Calculated properties

When cubic BaPtGa in P2₁3 is calculated with r2SCAN, the number of electrons in occupied 5p states per Ba atom is 6.0, the band center ε_5p − EF of occupied Ba states is -13.87 eV, the number of electrons in occupied 5d states per Pt atom is 9.2, the band center ε_5d − EF of occupied Pt states is -3.20 eV, the number of electrons in occupied 4s states per Ga atom is 1.5 and the band center ε_4s − EF of occupied Ga states is -6.23 eV.
We ran HSE06 on monoclinic Rb₃SmDy₂S₆ in C2/m (remark: 4f levels left out) and found that its computed direct gap Eg^dir is 3.56 eV.
When recoil-free γ-ray resonance absorption by europium-151 in monoclinic RbEuPS₄ in P2₁/m is calculated with r²SCAN+rVV10, the isomer shift (IS) at the Eu site relative to EuF₃ is -12.7 mm/s, the electric quadrupole interaction parameter eQV_zz for europium is -11.34 mm/s, the Eu-site Vzz is -9.02 ×10²¹ V/m² and the η of the EFG at Eu is 0.41.
When orthorhombic La₂CoPd in Amm2 is calculated with r2SCAN, the Pd-site Vzz is -8.30 ×10²¹ V/m², the η of the EFG at Pd is 0.23, the magnitude of the Pd quadrupole coupling constant is 132 MHz, the max. NQR freq. (Pd) is 39.3 MHz, the Co-site Vzz is 4.42 ×10²¹ V/m² and the η of the EFG at Co is 0.20.
When monoclinic Sr₄AuIn in C2/c is calculated with r2SCAN, the NN Sr–Au separation is 3.22 Å and the NN Sr–In separation is 3.45 Å.
We ran r2SCAN on hexagonal Hf₂TaZn₆ in P6/mmm and found that its interband contribution to ε2 at 0.5 eV is 33, its interband contribution to ε2 at 0.75 eV is 28, its interband contribution to ε2 at 1 eV is 23, its interband contribution to ε2 at 1.25 eV is 22, its interband contribution to ε2 at 1.5 eV is 21 and its interband contribution to ε2 at 2 eV is 18.
When triclinic cerium pentaphosphate in P1 is calculated with r²SCAN+U, the NN P–O separation is 1.46 Å and the NN Ce–O separation is 2.40 Å.
We ran r²SCAN+rVV10 on hexagonal Y₆CuTe₂ in P-62m and found that its number of electrons in occupied 5p states per Te atom is 4.4 and its band center ε_5p − EF of occupied Te states is -4.40 eV.
When tetragonal Fr₄TiSe₄ in I-42m is calculated with r²SCAN+rVV10 shifted to the HSE06 gap, the refractive index extrapolated to infinite wavelength is 2.07, the clamped-ion dielectric permittivity ε(∞) is 4.26, the RI at 589 nm is 2.20, the optical birefringence (λ → ∞) is 0.014, the Δn(589 nm) is 0.016 and the reciprocal dispersive power is 8.7.
When monoclinic C₁₂H₂₁NO in P2₁ is calculated with r²SCAN+rVV10, the electron band mass is 2.90 m0.
We ran r2SCAN on tetragonal Cu₄Au₃Ge in P4/mmm and found that its number of electrons in occupied 3d states per Cu atom is 9.8, its band center ε_3d − EF of occupied Cu states is -2.83 eV, its number of electrons in occupied 5d states per Au atom is 9.7, its band center ε_5d − EF of occupied Au states is -4.82 eV, its number of electrons in occupied 4s states per Ge atom is 1.7 and its band center ε_4s − EF of occupied Ge states is -8.50 eV.
We ran r2SCAN on tetragonal BaMgZnIn₂ in I-4m2 and found that its ρλ along the worst axis is 17.9 ×10⁻¹⁶ Ω m².